With DFT-PBEsol, we obtain for W3Mo2 in C2/m an atomic volume of 15.6 Å³ per atom.
Calculations on Ba2LaNbO6 in C2/m with DFT-PBEsol (remark: doubtful) yield a hole effective mass m$_{h}$* harmonically averaged over directions of 3.341 m₀.
Calculations on CuS$_{3}$SeTeY$_{3}$ in P$\bar{6}$, No. 174 with DFT-PBE yield an electron band mass of 0.99 m₀.
Calculations on Li$_{2}$NbO$_{6}$Ta in C2, No. 5 with SevenNet-l3i5 (machine-learned potential) yield an atomic volume of 12.7 Å³ per atom.
Calculations on Au$_{2}$FeO$_{4}$Sc in C2/m, No. 12 (+1% biaxial strain in the (001) plane) with DFT-PBEsol yield a max. atomic spin moment m$_{s}$ of 3.761 Bohr magnetons.
Calculations on Se$_{8}$Sn$_{3}$Ti in P$\bar{3}$m1, No. 164 (+2% uniaxial strain along [1-100]) with MACE-MPA-0+D3(BJ) (machine-learned potential) yield an atomic volume of 25.0 Å³ per atom.
With SevenNet-l3i5 (machine-learned potential), we obtain for Mn$_{2}$N$_{2}$Ni$_{3}$Pd$_{3}$ in P4mm, No. 99 (+1.6% uniaxial strain along [001]) a strain energy E$_{s}$ of 1.147 meV/atom and a tension-positive uniaxial stress of 2.763 GPa.
With optB88-vdW, we obtain for SSe$_{3}$Sn$_{8}$Te$_{4}$ in C2/m, No. 12 (remark: doubtful: so small a gap may close between the k-points) a calculated energy band gap of 0.03 eV.